Computed values

MACE-MPA-0 (machine-learned potential) gives KAuAl2O4 (P-6m2, no. 187) (1 + 1 superlattice) a largest normal-mode wavenumber at the simulation cell's Brillouin-zone center of 641.2 1/cm.
EAM (force field) predicts that Co2CuAl3 (Cmmm) has a largest normal-mode wavenumber at the simulation cell's Brillouin-zone center of 329.2 1/cm.